First-principles data

Within r2SCAN, Sc4AsP2 (space group Cmcm, No. 63) is found to have an electric field gradient Vzz at As of 8.32 ×10²¹ V/m², a quadrupole asymmetry parameter for arsenic of 0.54, a magnitude of e²qQ/h at the As site of 62.6 MHz, a maximum arsenic nuclear quadrupole resonance (NQR) frequency of 32.8 MHz, an electric field gradient Vzz at P of -0.70 ×10²¹ V/m² and a quadrupole asymmetry parameter for phosphorus of 0.72.
Within r2SCAN, Ag7Te6F31 (space group P1) is found to have a number of electrons in occupied 4d states per Ag atom of 10, a band center ε_4d − E_VBM of occupied Ag states of -0.78 eV, a number of electrons in occupied 5s states per Te atom of 1.6, a band center ε_5s − E_VBM of occupied Te states of -8.85 eV, a number of electrons in occupied 5p states per Te atom of 1.5 and a band center ε_5p − E_VBM of occupied Te states of -5.88 eV.
Within HSE06, In3UI2Cl6 (space group C2/m, No. 12) is found to have a theoretical band-gap energy of 0.60 eV.
BaAg2SnS4 (space group I222) was studied in r2SCAN, where its electron effective mass along the a axis equals 0.24 m₀, its me*[010] equals 0.35 m₀ and its effective mass of electrons along the crystallographic c axis equals 0.50 m₀.
Ti2AgAu (space group Pmma, No. 51) was studied in r2SCAN, where its imaginary part of the dielectric constant due to interband transitions at 0.5 eV equals 14, its imaginary part of the dielectric constant due to interband transitions at 0.75 eV equals 23, its imaginary part of the dielectric constant due to interband transitions at 1 eV equals 39, its imaginary part of the dielectric constant due to interband transitions at 1.25 eV equals 29, its imaginary part of the dielectric constant due to interband transitions at 1.5 eV equals 30 and its imaginary part of the dielectric constant due to interband transitions at 2 eV equals 28.
Within r2SCAN+rVV10 shifted to the HSE06 gap, Ag3NpCl7 (space group Cm, No. 8) is found to have a theoretical onset energy in excess of the band gap Eg of 0.15 eV, an optical absorption edge at 10 μm⁻¹ (direct transitions only) of 4.19 eV, a linear absorption coefficient (direct transitions, 589 nm) of 0.00 per μm and a maximum theoretical PV efficiency for a 0.5-micrometer-thick absorber (direct absorption only) of 14.2 %.
ScNi2B2C (space group I4/mmm, No. 139) was studied in r2SCAN (remark: metallic, and in good metals electrons carry most of the heat), where its bulk/shear modulus ratio equals 2.68, its longitudinal wave velocity equals 7.62 km s⁻¹, its sound velocity vT (shear mode) equals 3.81 km s⁻¹, its average sound velocity equals 4.27 km s⁻¹, its T_Debye equals 590 K and its theoretical minimum κL equals 1.8 W/m-K.
Hf2ZrNi3PdAs4 (space group Pm, No. 6) was studied in r2SCAN, where its mean Bader basin volume V_Bader of Hf equals 13.5 Å^3, its mean Bader basin volume V_Bader of Zr equals 13.9 Å^3, its mean Bader basin volume V_Bader of Ni equals 13.0 Å^3, its mean Bader basin volume V_Bader of Pd equals 18.0 Å^3 and its mean Bader basin volume V_Bader of As equals 20.7 Å^3.
La3O2N (space group Fddd, No. 70) was studied in r2SCAN, where its density of states at the Fermi level equals 0.34 per eV per atom.
HoMoC2 (space group Pnma) was studied in r2SCAN, where its ΔEf equals -0.40 eV per atom.
Within r2SCAN+rVV10, K2NaTlBr6 (space group P21/c, No. 14) is found to have a nearest-neighbour Tl–Br distance of 2.74 Å, a nearest-neighbour Na–Br distance of 2.88 Å and a nearest-neighbour K–Br distance of 3.25 Å.
Within r2SCAN, YPt2Ge (space group Pnma, No. 62) is found to have a nearest-neighbour Pt–Ge distance of 2.51 Å and a nearest-neighbour Y–Ge distance of 2.99 Å.